crystal	space group	theory	remark	result
GeSi<sub>5</sub>	P3m1	r²SCAN	without LO-TO splitting	top zone-centre optical mode 506 1/cm
Ba2IrO3	Immm	r2SCAN-L	-	mean density of states in a window of roughly ±0.2 eV centred on E<sub>F</sub> 0.300 states/eV per atom